Calculated properties

fluorinated monoclinic HfO2(-111) surface at a F coverage of 18.3 nm⁻², reaction Hf* + 4 F* + 4 NH3(g) → Hf vacancy + Hf(NH2)4(g) + 4 HF(g) at a top Hf atom (originally bonded to 6 F; already out on the surface, 6.3 Å from its lattice site), restructured surface, 1.31 nm² supercell / RPBE//r²SCAN+rVV10 (remark: r2SCAN+rVV10 missed its lab check on which materials etch; the surface has many rebuilt forms, and lower ones may exist; the surface is metastable, as it has a lower form) / overall energy of reaction per atom etched 5.93 eV
MgF2(110), reaction Mg* + 2 F* + iPrOH(g) → Mg vacancy + MgF(OiPr)(g) + HF(g) at a top Mg atom (originally bonded to 5 F), 1.58 nm² cell / r²SCAN+rVV10 (remark: this method missed its lab check on which materials etch) / overall energy of reaction per atom etched 6.86 eV
alpha-PdCl2(110), reaction Pd* + 2 Cl* + PEt3(g) → Pd vacancy + PdCl2(PEt3)(g) at a top Pd atom (originally bonded to 4 Cl), 1.55 nm² surface cell / RPBE//r²SCAN+rVV10 (remark: not checked against measurements) / overall energy of reaction per atom etched -0.26 eV
CaF2 (111) surface, reaction Ca* + 2 F* + TMEDA(g) → Ca vacancy + CaF2(TMEDA)(g) (TMEDA = tetramethylethylenediamine) at a top Ca atom (originally bonded to 7 F), 1.52 nm² surface cell / RPBE//r²SCAN+rVV10 (remark: not checked against measurements) / overall energy of reaction per atom etched 3.49 eV
periodic bulk crystal of ScF3 (Pm-3m), etch reaction ScF3(s) + 2 iPrOH(g) → ScF(OiPr)2(g) + 2 HF(g) / HSE06-D3(BJ)//r²SCAN+rVV10 (remark: only r2SCAN+rVV10 has a lab check's verdict) / overall energy of reaction per atom etched 4.61 eV
periodic bulk crystal of PbF2 (Fm-3m), etch reaction PbF2(s) + C2H6(g) → PbF(C2H5)(g) + HF(g) / ωB97M-V//r²SCAN+rVV10 (remark: only r2SCAN+rVV10 has a lab check's verdict) / overall energy of reaction per atom etched 4.08 eV
GaF3(01-12) with an extra GaF3 formula unit, reaction Ga* + 3 F* + TMEDA(g) → GaF3(TMEDA)(g) (TMEDA = tetramethylethylenediamine) at the added Ga atom (originally bonded to 6 F), 2.01 nm² surface cell / r²SCAN+rVV10 (remark: not checked against measurements) / overall energy of reaction per atom etched 0.64 eV
α-AlF3(01-12) (CN = 5 site), reaction Al* + 3 F* + 2 Htfac(g) → Al vacancy + AlF(tfac)2(g) + 2 HF(g) (tfac = trifluoroacetylacetonate) at a top Al atom (originally bonded to 5 F), 1.92 nm² surface cell / rev-vdW-DF2//r²SCAN+rVV10 (remark: r2SCAN+rVV10 missed its lab check on which materials etch) / overall energy of reaction per atom etched 3.94 eV
β-phase ZrF4(100) with a single added ZrF4 unit, reaction Zr* + 4 F* + 3 SiI4(g) → ZrFI3(g) + 3 SiFI3(g) at the added Zr atom (originally bonded to 6 F), 1.54 nm² surface cell / HSE06-D3(BJ)//r²SCAN+rVV10 (remark: r2SCAN+rVV10 missed its lab check on which materials etch) / overall energy of reaction per atom etched 1.13 eV
β-ZrF4(100) with one added ZrF4 unit, reaction Zr* + 4 F* + HBr(g) → ZrF3Br(g) + HF(g) at the added Zr atom (originally bonded to 6 F), 1.54 nm² cell / ωB97M-V//r²SCAN+rVV10 (remark: r2SCAN+rVV10 missed its lab check on which materials etch) / overall energy of reaction per atom etched 2.25 eV
periodic bulk crystal of AgCl (Fm-3m), etch reaction AgCl(s) + HI(g) → AgI(g) + HCl(g) / RPBE//r²SCAN+rVV10 (remark: only r2SCAN+rVV10 has a lab check's verdict) / overall energy of reaction per atom etched 0.45 eV
bulk SnF4 (I4/mmm), etch reaction SnF4(s) + 3 H(Me2amd)(g) → SnF(Me2amd)3(g) + 3 HF(g) (Me2amd = N,N'-dimethylacetamidinate) / ωB97M-V//r²SCAN+rVV10 (remark: only r2SCAN+rVV10 has a lab check's verdict) / overall energy of reaction per atom etched 1.89 eV